We ran HSE06 hybrid DFT on CoTeO3 (space group Pnma, No. 62) (remark: not the ground state) and found that its formation energy per atom is -1.19 eV atom⁻¹.
We ran r2SCAN-L on Y substituting for Sr in SrRh2As2 (space group P21/c) (1 in 8) and found that its DOS near EF (about ±0.4 eV) is 0.467 states/eV per atom.
We ran r2SCAN meta-GGA on RbAgS3(001) (space group C2/c, No. 15) (t_film = 10.5 Å) and found that its electron affinity is 3.06 eV.
When an iron-on-germanium substitution (Fe(Ge)) in Zr4Co7Ge6 (space group Im-3m, No. 229) (1/12 substitution) is calculated with r2SCAN+rVV10, the substitution energy is 1.84 eV.
We ran HSE06 hybrid DFT on an antimony-on-sulfur substitution (Sb(S)) (site 1 of 4) in SnMoS2Se2 (space group P1, No. 1) (1/12 substitution) and found that its DOS near EF (about ±0.4 eV) is 0.189 states/eV per atom.
When Si substituting for Al (9-fold site) in RuAl3 (space group P42/mnm) (1 in 24) is calculated with r2SCAN meta-GGA (remark: doubtful: the moment doesn't fit the electron count, so bands are partly filled on this k-mesh), the total magnetization of the cell is 0.630 μB and the max. atomic spin moment ms is 0.082 μB.
When Ti2HgBr4(010) (space group C2/m, No. 12) (t_film = 3.4 Å) is calculated with r2SCAN meta-GGA, the E_surf is 0.26 J m-2.
We ran HSE12 on CsCaSbCl6 (space group P312, No. 149) and found that its theoretical bandgap is 4.72 eV.
We ran GGA-PBEsol on a mercury-on-copper substitution (Hg(Cu)) in AgCu2Cl4 (space group P-42m, No. 111) (1/8 substitution) and found that its DOS near EF (about ±0.4 eV) is 0.840 states/eV per atom, its degree of spin polarisation around EF is -17.41 % and its max. atomic spin moment ms is 0.198 μB.
When BaNiSn2(11-20) (space group R-3m, No. 166) (t_film = 8.7 Å) is calculated with r2SCAN meta-GGA, the work function Φ is 3.33 eV.
When CuInGe2O6 (space group R3, No. 146) is calculated with r2SCAN meta-GGA, the length of lattice vector a is 5.159 Å and the c-axis lattice parameter is 13.19 Å.
We ran sX-LDA on a 2D slab of LiAlP2S6 and found that its IP is 7.15 eV.
When a 2D slab of PdZrWSe6 (space group Cm, No. 8) (2-layer-thick film) is calculated with rVV10, the energy of cleavage is 0.50 J m-2.
When double perovskite Sr2LuBiO6(010) (t_film = 5.9 Å) is calculated with optB88-vdW (remark: doubtful: it includes the strain energy of another functional's geometry), the E_surf is 1.38 J m-2.
We ran GGA-PBEsol on Al substituting for Co (next to 9 Co and 3 Ni) in Co3Ni2Cu2 (space group R3m) (16.7% Al) and found that its DOS near EF (about ±0.4 eV) is 0.982 states/eV per atom, its degree of spin polarisation around EF is -47.19 %, its total magnetization of the cell is 8.54 μB and its max. atomic spin moment ms is 1.696 μB.
We ran PET-OMAD-S (machine-learned potential) on MgYZn(10-10) (space group P-62m, No. 189) (t_film = 6.4 Å) and found that its E_surf is 1.15 J m-2.